| Crystal | Case | Functional | Remark | Single-point removal energy of neutral SiCl with no geometry optimization [eV] |
|---|---|---|---|---|
| hydrogen-terminated silicon (111) surface (one H per topmost atom) after replacing 0.9 hydrogen atoms per square nanometer with chlorine | recoil ejection of SiCl from the surface, whole SiCl group kicked along the outward surface normal, 3 Si–Si bonds to the surface, group's Si atom 2.09 Å below the topmost atom, 1.15 nm² cell, 0 K | r2SCAN+rVV10 on r2SCAN geometries | the same calculation in r2SCAN missed its lab check on differences between elements' cohesive energies | 6.54 |